Computed values

Compound & Space group & System & Functional & Remark & Result & measured \\
\hline
V2H & I41/amd & -1% biaxial strain in the (100) plane & PBE & - & c lattice constant 6.627 Å; theoretical density 5.974 g cm⁻³; avg. NN distance rNN 1.782 Å; smallest first-neighbour distance of hydrogen 1.781 Å; maximum distance from H to its first-shell neighbors 1.783 Å; (100) out-of-plane strain 0.836 % & unstrained V2H (β1, tetragonal, I41/amd): a = 6.001, c = 6.619 Å \\
ZrCr₃B₂ & P6/mmm & - & PBEsol & - & density of states N(E) averaged over approximately EF ± 0.2 eV 0.642 states/eV per atom & - \\
Na₂ZnSe₂ & P2₁/c & - & PBE & - & formation energy -0.94 eV/atom & - \\
CGeSi10 & Cm & - & PBE & - & theoretical density 2.694 g cm⁻³; avg. NN distance rNN 2.228 Å; lattice constant a 19.53 Å; cell length b 3.754 Å; c lattice constant 6.520 Å; interaxial angle β in the conventional cell 109.5 ° & - \\
GaAlAsP & Pm & -4.5% strain applied along the [010] axis & PBEsol & - & maximum distance from As to its first-shell neighbors 2.438 Å; mean transverse normal strain 1.076 % & - \\
Bi₂Te₂Se & - & 2D sheet, +1.6% equibiaxial in-plane strain & PBEsol & - & lowest optical phonon frequency at Γ (imaginary shown as negative) 35.77 cm⁻¹ & - \\
GeSi₂C₃ & C2/m & - & PBEsol & - & lattice constant a 17.94 Å; cell length b 2.730 Å; c lattice constant 5.793 Å; theoretical density 4.032 g cm⁻³; avg. NN distance rNN 1.753 Å; interaxial angle β in the conventional cell 106.9 ° & - \\
m-zirconia & - & ε_biax = +3% in the (001) plane & rigid-ion Morse (force field) & - & strain-induced change in total energy 34.09 meV per atom; avg. in-plane stress (+ = tension) 14.99 GPa & - \\
Pb3ZrTi2O9 & Cmmm & at 2.5 GPa & HSE06 & - & theoretical E_gap 3.26 eV & - \\
Ga2TeSe & P-6m2 & - & PET-OMat-S+D3(BJ) (machine-learned potential) & - & elastic constant C44 9.50 GPa & - \\
AgCu₂Sn & Pmm2 & - & LDA & doubtful: it includes the strain energy of another functional's geometry & formation energy 0.06 eV/atom & - \\
CrMo₃O₁₂ & Pm & - & rev-vdW-DF2 & - & avg. NN distance at the Cr site (5 neighbors) 1.836 Å & - \\